Computed values

Q: What does DD-PBE0 on HSE06 geometries give for a W substitutional on Hf in ferroelectric orthorhombic HfO₂ (charge +1, spin 1/2, about C1 symmetry, nucleus: Hf with 7 O at 2.03 to 2.26 Å, 3.47 Å from the atom with the most spin) (remark: hardly checked against measurements for such a metal; the electron may be partly the host's own; the isotropic part lacks core polarization)?
A: The isotropic ¹⁷⁷Hf hyperfine coupling a is 12.8 MHz and the axial ¹⁷⁷Hf hyperfine coupling b (A∥ = a + 2b) is 0.34 MHz.